DFT results

Compound  Symmetry  Case  Method  Remark  Result
C4H9N5  C2/c  -1.5% biaxial strain in the (001) plane, other dimensions held  rVV10  -  energy relative to the unstrained cell 0.598 meV/atom; mean in-plane stress, positive in tension -0.782 GPa
MgCu2O3  Pmmn  +0.5% uniaxial strain along [100]  DFT-PBEsol  -  energy relative to the unstrained cell 0.163 meV/atom; uniaxial stress, positive in tension 1.349 GPa
SrAlGeH  P3m1, trigonal  biaxially strained by +1% in the (10-10) plane  MS2  -  energy relative to the unstrained cell 1.106 meV/atom; mean in-plane stress, positive in tension 1.047 GPa
post-perovskite diiron trioxide  Cmcm, orthorhombic  biaxially strained by +1.2% in the (010) plane  DFT-PBEsol  doubtful  energy relative to the unstrained cell 2.700 meV/atom; mean in-plane stress, positive in tension 4.197 GPa
Sr2TeSeV4O16  C2/m  +0.5% uniaxial strain along [100]  DFT-PBEsol  -  energy relative to the unstrained cell -0.005 meV/atom; uniaxial stress, positive in tension 0.291 GPa
HfZr<sub>5</sub>C<sub>3</sub>N<sub>3</sub>  Cm, monoclinic  biaxially strained by -3.6% in the (001) plane  PET-MAD-S 1.6 (machine-learned potential)  -  energy relative to the unstrained cell 51.36 meV/atom; mean in-plane stress, positive in tension -19.51 GPa
Ga5PAs4  Imm2  +3% biaxial strain in the (001) plane  PET-OMat-S (machine-learned potential)  -  energy relative to the unstrained cell 12.77 meV/atom; mean in-plane stress, positive in tension 2.855 GPa
Sr<sub>4</sub>CrFeO<sub>6</sub>  C2/m, monoclinic  +1.6% uniaxial deformation along [001], cell otherwise fixed  MACE-MPA-0 (machine-learned potential)  -  energy relative to the unstrained cell 1.469 meV/atom; uniaxial stress, positive in tension 1.839 GPa
orthorhombic silicon(IV) sulfide  -  +1% strain applied along the [001] axis  MACE-MPA-0+D3(BJ) (machine-learned potential)  -  energy relative to the unstrained cell 0.891 meV/atom; uniaxial stress, positive in tension 1.175 GPa
V<sub>2</sub>CrRuN<sub>4</sub>  P3m1, trigonal  -1.2% strain applied along the [1-100] axis  PET-OMAD-S (machine-learned potential)  -  energy relative to the unstrained cell 1.559 meV/atom; uniaxial stress, positive in tension -5.218 GPa
GaAl<sub>2</sub>P<sub>3</sub>  P3m1, trigonal  -1.6% strain applied along the [0001] axis  DFT-PBEsol  -  energy relative to the unstrained cell 2.515 meV/atom; uniaxial stress, positive in tension -2.421 GPa
Ga<sub>6</sub>NP<sub>5</sub>  P3m1, trigonal  (0001) biaxial strain, ε<sub>∥</sub> = +1%, ε<sub>⊥</sub> = 0  DFT-PBEsol  -  energy relative to the unstrained cell 2.072 meV/atom; mean in-plane stress, positive in tension 2.119 GPa
ordered Mg<sub>0.25</sub>Hg<sub>0.75</sub>S  R3m, rhombohedral  -1% strain applied along the [1-100] axis  DFT-PBEsol  -  energy relative to the unstrained cell 0.354 meV/atom; uniaxial stress, positive in tension -0.443 GPa
InSiTe<sub>3</sub>  -  2D sheet, ε<sub>biax</sub> = +3% in plane  PET-OMat-S (machine-learned potential)  -  energy relative to the unstrained cell 13.79 meV/atom; mean in-plane stress, positive in tension 1.558 N/m
ZrSnS<sub>2</sub>Se<sub>2</sub>  Cm, monoclinic  biaxially strained by +3% in the (010) plane  DFT-PBEsol  -  energy relative to the unstrained cell 8.894 meV/atom; mean in-plane stress, positive in tension 1.978 GPa
SrPbGe2O6  Fm-3m  -1.5% uniaxial strain along [111]  SevenNet-0 (machine-learned potential)  -  energy relative to the unstrained cell 2.407 meV/atom; uniaxial stress, positive in tension -4.433 GPa